At the rev-vdW-DF2 level, AtCl3 [Cmc21] shows a volume of 30.9 Å³/atom.
According to vdW-DF3-opt1, HfZrSe$_{2}$Te$_{2}$ [P-3m1] (under biaxial strain of -1% in the (0001) plane) has a volume of 26.5 Å³/atom.
At the LDA level, MnIrPtAl [F-43m] shows a volume of 13.6 Å³/atom.
At the r²SCAN level, KAgF$_{2}$ [P6$_{3}$/mmc] (under biaxial strain of +3% in the (11-20) plane) shows a volume of 16.7 Å³/atom.